Simulation summary

Task: estimate the r2SCAN ΔSCF result for a Zn atom (with a share of the trapped electrons; neighbours O at 2.00, 2.11 and 2.12 Å; nearest metal Zn at 2.53 Å; 1.54 Å from the defect) at an O vacancy holding one H (charge -1; as H on metal; the missing O was bonded to 3 In and 1 Zn; nearest metals Zn at 1.5 Å, Zn at 1.7 Å, Zn at 1.8 Å, Zn at 2.4 Å and Zn at 3.2 Å) in InGaZnO4 (amorphous) (remark: not checked against measurements; a learned potential made the glass; metals trap two of the electrons, and in HSE06 such forms are almost never as stable as charge +1; includes a lasting rearrangement of the glass; without the cell's charged background, about 0.2 eV higher per unit of positive charge).
Answer: ΔBE(Zn 2p) relative to the Zn mean in the defect-free film 0.27 eV